{"compound": "GaAlBN3", "space_group": "Cc", "system": "neutral B monovacancy, 36 atoms per supercell", "method": "optPBE-vdW", "remark": "doubtful: the cell, or its vacuum, may be too small for this result", "net spin magnetic moment per cell [μ_B]": 1, "largest on-site spin moment [μ_B]": 0.383}
{"compound": "Ga2S3", "space_group": "Cm", "method": "r²SCAN", "remark": "doubtful: it includes the strain energy of another functional's geometry", "heat of formation [eV per atom]": -0.82, "experiment": "Ga2S3 (Cc): formation enthalpy = -122.8 kcal/mol (298 K)"}
{"compound": "ZrIrIn5", "space_group": "P4/mmm", "system": "neutral Zr interstitial, 28-atom cell, μi = μi(pure element)", "method": "r²SCAN", "formation energy [eV]": 1.27}
{"compound": "FeIr4ZnGa2", "space_group": "P4/mmm", "system": "substitutional Sn impurity at the Ga site (site 1 of 2), 1 of 8 replaced", "method": "r²SCAN", "remark": "doubtful: the average over energy may be far from the value at the Fermi level itself, and can even change the other way", "mean density of states in a window of roughly ±0.4 eV centred on EF [states/eV per atom]": 0.215, "spin polarisation in the vicinity of the Fermi level [%]": -2.97}
{"compound": "(100)-oriented LaRhGa3 surface", "space_group": "I4mm", "system": "4.3 Å thick layer", "method": "HISS", "calculated VBM–CBM gap [eV]": 0.00}
{"compound": "tetradymite-type Sb2SeTe2", "system": "substitutional Si impurity at the Te site, 1 of 14 replaced", "method": "r2SCAN+D3(BJ)", "substitutional energy [eV]": 2.03}
{"compound": "SrCd6Zn4", "space_group": "P-6m2", "method": "PET-OMat-S (machine-learned potential)", "G_VRH [GPa]": 15.20, "VRH-averaged elastic modulus E [GPa]": 41.11, "elastic modulus C11 [GPa]": 67.44, "elastic modulus C12 [GPa]": 40.99, "elastic modulus C13 [GPa]": 31.71, "elastic modulus C33 [GPa]": 73.23}
{"compound": "Ca2Pt4AgGa3", "space_group": "P-4m2", "method": "GGA-PBEsol", "mean density of states in a window of roughly ±0.4 eV centred on EF [states/eV per atom]": 0.366}